{"formula": "monoclinic GeAs", "xc": "HSE06", "magnitude of the HSE06 band gap change under 1% in-plane tensile strain [meV]": 163.7}